scandium oxide (Sc2O3) [R-3c] (at 4 GPa) was studied in PBE, where its calculated minimum direct band gap equals 4.338 eV. As measured, Sc2O3 (Ia-3) at ambient pressure has a band gap of 6.0 eV (approximate).
Within PBE, carbon dioxide (CO2) [Ima2] is found to have a calculated minimum direct band gap of 7.240 eV.
Within r²SCAN0, TiSiC2 [P-4m2] is found to have a calculated minimum direct band gap of 2.612 eV.
Within HSE06@PBE, a sheet of SnCdSe2 (+1.5% uniaxial strain along a shortest lattice vector) is found to have a calculated minimum direct band gap of 2.242 eV.